{"formula": "tetragonal NiPd₄Ag", "sg": "P4/mmm, tetragonal", "xc": "r2SCAN", "Ni magnetic moment [Bohr magnetons]": 1.11}
{"formula": "monoclinic Fe₂Pd₈In", "sg": "C2/m, monoclinic", "xc": "r2SCAN", "Fe magnetic moment [Bohr magnetons]": 3.51}
{"formula": "rhombohedral Na₃La₃PaS₈", "sg": "R3̄m, rhombohedral", "xc": "r2SCAN+rVV10", "Pa magnetic moment [Bohr magnetons]": 0.89}
{"formula": "cubic Ti₄CoNi", "sg": "F4̄3m, cubic", "xc": "r2SCAN", "Co magnetic moment [Bohr magnetons]": -0.12, "Ni magnetic moment [Bohr magnetons]": 0.11}
{"formula": "orthorhombic FeNi₂Rh₃", "sg": "Cmmm, orthorhombic", "xc": "r2SCAN", "Fe magnetic moment [Bohr magnetons]": 3.29}
{"formula": "monoclinic TlMgTiBr₆", "sg": "Cc, monoclinic", "xc": "r2SCAN+U+rVV10", "Ti magnetic moment [Bohr magnetons]": 0.89}
{"formula": "Zr2MnCu", "sg": "P4/mmm", "xc": "r2SCAN", "Zr magnetic moment [Bohr magnetons]": -0.48, "Mn magnetic moment [Bohr magnetons]": 3.62, "Cu magnetic moment [Bohr magnetons]": -0.04}
{"formula": "triclinic Cr₄OF₁₁", "sg": "P1̄, triclinic", "xc": "r2SCAN+U", "O magnetic moment [Bohr magnetons]": -0.38}
{"formula": "CuAmS2", "sg": "P21/c", "xc": "r2SCAN", "Cu magnetic moment [Bohr magnetons]": -0.09, "Am magnetic moment [Bohr magnetons]": 5.96}
{"formula": "tetragonal SrAgCu₂F₈", "sg": "I4̄, tetragonal", "xc": "r2SCAN+U", "Ag magnetic moment [Bohr magnetons]": 0.59}
{"formula": "tetragonal ScZrZnAl", "sg": "P4mm, tetragonal", "xc": "r2SCAN", "Sc magnetic moment [Bohr magnetons]": 0.07}
{"formula": "trigonal AmSn₃I₈", "sg": "P3m1, trigonal", "xc": "r2SCAN+rVV10", "Am magnetic moment [Bohr magnetons]": 6.69}
{"formula": "rhombohedral Na₈CmSi₆O₁₈", "sg": "R3̄m, rhombohedral", "xc": "r2SCAN", "magnetic moment per Cm site [Bohr magnetons]": 5.70}
{"formula": "trigonal Ba₃Ce₂PuO₉", "sg": "P3̄m1, trigonal", "xc": "r2SCAN", "Pu magnetic moment [Bohr magnetons]": 3.55}
{"formula": "hexagonal Gd₃OsAl₃Ge₂", "sg": "P6̄2m, hexagonal", "xc": "r2SCAN", "Gd magnetic moment [Bohr magnetons]": 7.07, "Os magnetic moment [Bohr magnetons]": -0.11, "Ge magnetic moment [Bohr magnetons]": -0.07}
{"formula": "tetragonal Ti₅TaCo₄", "sg": "P4/mmm, tetragonal", "xc": "r2SCAN", "Ta magnetic moment [Bohr magnetons]": -0.03}
{"formula": "orthorhombic PbY₂IrO₈", "sg": "Cmmm, orthorhombic", "xc": "r2SCAN", "Ir magnetic moment [Bohr magnetons]": 0.43}
{"formula": "Fe2Pd2Au", "sg": "C2/m", "xc": "r2SCAN", "Fe magnetic moment [Bohr magnetons]": 3.28, "Pd magnetic moment [Bohr magnetons]": 0.31, "Au magnetic moment [Bohr magnetons]": 0.07}
{"formula": "tetragonal Rh₂MnSi", "sg": "P4/mmm, tetragonal", "xc": "r2SCAN", "Rh magnetic moment [Bohr magnetons]": 0.51, "Mn magnetic moment [Bohr magnetons]": 3.89}
{"formula": "monoclinic NaPbCd₂Cl₈", "sg": "P2/m, monoclinic", "xc": "r2SCAN+rVV10", "Pb magnetic moment [Bohr magnetons]": 0.14}
{"formula": "LaFe9Ge4", "sg": "I4/mcm", "xc": "r2SCAN", "La magnetic moment [Bohr magnetons]": -0.16, "Ge magnetic moment [Bohr magnetons]": -0.06}
{"formula": "monoclinic BaGa₂UBr₈", "sg": "P2/m, monoclinic", "xc": "r2SCAN+U", "U magnetic moment [Bohr magnetons]": 1.97}
{"formula": "cubic YCu₃Ti₄O₁₂", "sg": "Im3̄, cubic", "xc": "r2SCAN+U", "Cu magnetic moment [Bohr magnetons]": 0.50, "O magnetic moment [Bohr magnetons]": 0.05}
{"formula": "tetragonal CeFeSiN", "sg": "P4/nmm, tetragonal", "xc": "r2SCAN", "Ce magnetic moment [Bohr magnetons]": 0.74, "Fe magnetic moment [Bohr magnetons]": 2.26, "Si magnetic moment [Bohr magnetons]": -0.04, "N magnetic moment [Bohr magnetons]": -0.05}
{"formula": "cubic V₄SbS₈", "sg": "F4̄3m, cubic", "xc": "r2SCAN", "V magnetic moment [Bohr magnetons]": 1.69}
{"formula": "monoclinic BaUTe₄", "sg": "C2/m, monoclinic", "xc": "r2SCAN+rVV10", "U magnetic moment [Bohr magnetons]": 2.35}
{"formula": "monoclinic Na₃Pb₂TcO₆", "sg": "C2/m, monoclinic", "xc": "r2SCAN", "Tc magnetic moment [Bohr magnetons]": 1.30}
{"formula": "rhombohedral SrMg₂Ni₉", "sg": "R3̄m, rhombohedral", "xc": "r2SCAN", "Sr magnetic moment [Bohr magnetons]": -0.03}
{"formula": "rhombohedral K₈PuO₆", "sg": "R3̄, rhombohedral", "xc": "r2SCAN+rVV10", "Pu magnetic moment [Bohr magnetons]": 2.18, "O magnetic moment [Bohr magnetons]": -0.08}
{"formula": "EuZnB5O10", "sg": "P21/c", "xc": "r2SCAN", "Eu magnetic moment [Bohr magnetons]": 5.96}
{"formula": "monoclinic Tl₃RhPa₂Se₆", "sg": "C2/m, monoclinic", "xc": "r2SCAN+rVV10", "Rh magnetic moment [Bohr magnetons]": 0.10, "Pa magnetic moment [Bohr magnetons]": 0.65}
{"formula": "trigonal Sc₂ZrCo₃", "sg": "P3̄m1, trigonal", "xc": "r2SCAN", "Zr magnetic moment [Bohr magnetons]": -0.33}